Simulation summary

[vdW-DF3-opt2] hexagonal In3AlO6 (P-6m2): mean electron effective mass = 0.21 m_e
[SevenNet-l3i5 (machine-learned potential)] Cu2SnSiF12 (P-1): shear modulus (Hill average) = 15.48 GPa, Young's modulus (Hill average) = 39.23 GPa, highest zone-centre vibration of the computed cell = 716.9 cm⁻¹, energy of mixing from CuSiF6 and CuSnF6 in the P-1 structure = 10.06 meV/atom, Poisson's ratio (Hill average) = 0.267, longitudinal speed of sound in a polycrystal = 3.463 km/s
[HSE12s] orthorhombic Sc2ZrN3(001) surface (Immm), slab thickness = 14.3 Å: density of states within about 0.2 eV of the Fermi level = 0.280 states/eV per atom
[WC] rhombohedral TiCrC (R3m) (remark: doubtful: it includes the strain energy of another functional's geometry): formation energy = -0.39 eV/atom
[SevenNet-0 (machine-learned potential)] hexagonal Ba4SrGaAl5 (P-6m2), neutral Al antisite on the Ba site (14-fold site), vs. pure elements, 44 atoms/cell: formation energy = 0.77 eV
[HSE06] tetragonal Ba3Y2O6(101) surface (I4/mmm), slab thickness = 8.5 Å: electron affinity = 1.06 eV
[HSE06] orthorhombic K2P3 (Fddd), K-site Sr (8-fold site), site fraction 1/16 (remark: doubtful): net spin moment of the cell = 0.000 μB, largest spin moment on one atom = 0.000 μB
[optPBE-vdW] rhombohedral Ge3Si (R3m), Ge-site In (site 1 of 6), site fraction 1/24 (remark: doubtful): net spin moment of the cell = 0.393 μB, largest spin moment on one atom = 0.039 μB